Relaxed structures from a DFT study of a free-standing 0.97 nm diameter [2-1-10] nanowire of Re (P63/mmc); 14 atoms per repeat

They can include metastable forms, forms that only their symmetry keeps from distorting, and reference structures, such as a clean host or a free molecule. Many lattices were held, and may come from another functional.

A wire (14 Re atoms), relaxed in PBEsol:
14
Lattice="2.7583 0 0 0 20.2 0 0 -10.1 17.4937" pbc="T F F"
Re 1.379 5.814 5.548
Re 0 3.443 5.593
Re 0 8.109 5.631
Re 0 1.936 7.649
Re 1.379 4.241 7.603
Re 0 6.629 7.632
Re 1.379 8.873 7.678
Re 1.379 1.228 9.816
Re 0 8.164 9.845
Re 0 3.471 9.862
Re 1.379 5.859 9.891
Re 0 1.991 11.863
Re 1.379 4.286 11.946
Re 0 6.657 11.901

A wire (14 Re atoms), relaxed in r2SCAN:
14
Lattice="2.7583 0 0 0 20.2 0 0 -10.1 17.4937" pbc="T F F"
Re 1.379 5.816 5.539
Re 0 3.421 5.583
Re 0 8.12 5.621
Re 0 1.931 7.63
Re 1.379 4.236 7.593
Re 0 6.638 7.622
Re 1.379 8.88 7.676
Re 1.379 1.22 9.818
Re 0 3.462 9.872
Re 1.379 5.864 9.9
Re 0 8.169 9.864
Re 0 1.98 11.872
Re 0 6.679 11.91
Re 1.379 4.284 11.955
